DFT results

According to DFT (LDA), a neutral native Sb interstitial in trigonal As3Ga2In4Sb3 in P3m1 (36-atom supercell, elemental reference states) (remark: doubtful: it includes the strain energy of another functional's geometry) has an E_form of 1.27 eV.
At the DFT-HSE06 level, the (100) face of tetragonal AgCu2Al4 intermetallic in I4mm (6.9 Å thin film) shows a calculated energy gap of 0.00 eV.
At the DFT-r2SCAN level, As on the Si site in tetragonal dihafnium silicide in I4/mcm (sublattice concentration 1/8) shows a density of electronic states g(E) within roughly 0.4 eV on either side of the Fermi level of 0.377 states/eV per atom.
According to DFT (LDA), Ti substituting for Zr (9-fold site) in Zr2Ni2Si3 in P21/m (1 in 8) (remark: doubtful: it includes the strain energy of another functional's geometry) has a ΔE_sub of 0.97 eV.
At the DFT-PBEsol level, Mn on the Ir site in tetragonal FeIr2Zn intermetallic in P4/mmm (sublattice concentration 1/16) shows a lattice parameter a of 2.707 angstrom, a cell length c of 7.123 angstrom, an average distance from the dopant site to its 12 nearest neighbors of 2.638 angstrom and a relative change in volume per atom of -0.415 %.
According to DFT-PBEsol, monoclinic indium gallium telluride In2GaTe3 in C2/m has a heat of formation of -0.26 eV per atom.
According to AM05, hexagonal BiGaSbTi3Zr3 in P-6 (remark: doubtful: it includes the strain energy of another functional's geometry) has a heat of formation of -0.57 eV per atom.
At the vdW-DF3-opt1 level, Sn on the Cu site in infinite-layer CuO2Sr in P4/mmm (sublattice concentration 1/8) (remark: doubtful: it includes the strain energy of another functional's geometry) shows a ΔE_sub of -1.06 eV.
At the r2SCAN-L level, Ta substituting for Pt (site 3 of 3) in Pt3Al in P4/mbm (1 in 24) shows a density of electronic states g(E) within roughly 0.4 eV on either side of the Fermi level of 0.425 states/eV per atom.
At the HISS level, the (010) surface of Pd4Au3 in Immm (3.9 Å film) shows a density of electronic states g(E) within roughly 0.2 eV on either side of the Fermi level of 0.401 states/eV per atom.
At the DFT-r2SCAN level, the (11-20) face of rhombohedral ordered Hf0.5Zr0.5Cu3 in R-3 (7.4 Å thin film) shows a mean nearest-neighbour (NN) spacing of 2.475 angstrom, a slab thickness d between the centres of the outermost atoms of 6.121 angstrom and a min. internuclear distance of 2.397 angstrom.
According to DFT-r2SCAN, Mg6LaCu2 in P4/mmm has a density of electronic states g(E) within roughly 0.4 eV on either side of the Fermi level of 0.503 states/eV per atom.